r²SCAN+rVV10 predicts that the reaction O-SnMe(NMe2)2* + O3 → O-Sn(NMe2)2(OOOMe)* (oxidant's insertion; following O-H* + SnMe(NMe2)3 → O-SnMe(NMe2)2* + HNMe2; the grafted Sn is bonded to one O of the surface) on α-cristobalite SiO₂(101) terminated by 4.9 non-geminal single silanol groups per nm² (1.63 nm² surface cell) (remark: a structure isn't fully relaxed; its electronic state is in doubt) has a net Bader charge of the reacting Sn atom at the saddle point of 2.30 e and a net Bader charge of the reacting C atom at the saddle point of -0.24 e.